Computed values

## isolated Au atom on suspended defect-free single-layer 2H-MoS2, strained 6% biaxially in tension, at its adsorption site
r2SCAN+rVV10 results
Bader charge of Au: 0.13 e
shortest Au-S distance: 2.24 Å

## Au adatom on freestanding h-BN monolayer with a one-ring, six-atom pore, 6 rim atoms each bonded to one H, at its adsorption site
r2SCAN+rVV10 results
Bader charge of Au: -0.11 e
Hirshfeld moment of Au: 0.73 μB
net spin moment: 1 μB
shortest Au-H distance: 1.88 Å
shortest Au-B distance: 2.31 Å

## one Au atom on free-standing monolayer 1H-WS2 with two neighbouring empty S columns, where it lands
r2SCAN+rVV10 results
Bader charge of Au: -0.23 e
Hirshfeld moment of Au: 0.03 μB
net spin moment: 1 μB
shortest Au-W distance: 2.71 Å

## one Au atom on free-standing graphene with a divacancy, where it lands
r2SCAN+rVV10 results
Bader charge of Au: 0.59 e
shortest Au-C distance: 1.98 Å